First-principles data

3C-silicon carbide, Rh incorporated on the C sublattice (Rh(C)), defects of charge +1 at 1 × 10²⁰ cm⁻³, no scattering by free electrons or holes
functional: r2SCAN + T-matrix and Boltzmann transport
remark: this method missed its lab check on dopants that give free carriers; the defect's scattering is probably a little low; may not be converged in the phonon mesh
κ_ph at room temperature for a 20 nm phonon-boundary scattering length: 29.6 W/m-K
κ_ph at room temperature for a 100 nm phonon-boundary scattering length: 66.2 W/m-K
κ_ph at room temperature for a 1000 nm phonon-boundary scattering length: 112 W/m-K